Simulation summary

We ran HSE06 on r2SCAN geometries on an In atom (neighbours O at 2.04, 2.06, 2.20, 2.25, 2.43 and 2.45 Å; nearest metal Zn at 2.94 Å; 5.48 Å from the defect) at an O vacancy with one H 4.0 Å away (charge 0; as H on metal; the missing O was bonded to 3 In and 1 Ga; the metals nearest to the vacant site are In at 1.8 Å, In at 1.9 Å, In at 2.5 Å, In at 3.3 Å and In at 3.4 Å) in amorphous In-Ga-Zn-O (In:Ga:Zn = 4:1:1) (remark: not checked against measurements; a learned potential made the glass; it may ionize in a larger cell; this method's Ga and In couplings were 30 to 70% too small in two measured radicals; the isotropic part lacks core polarization; this form is never the stable one in HSE06) and found that its isotropic part of the ¹¹⁵In hyperfine tensor is 46.9 MHz, its ¹¹⁵In A-tensor principal value (smallest by absolute value) is 45.1 MHz, its intermediate-magnitude principal value of the ¹¹⁵In hyperfine tensor is 45.4 MHz and its largest-magnitude principal value of the ¹¹⁵In hyperfine tensor is 50.1 MHz.